Calculated properties

When As₂TeSeCl₂ (P-1) is calculated with r²SCAN+D3(BJ), the energy of formation is -0.39 eV per atom.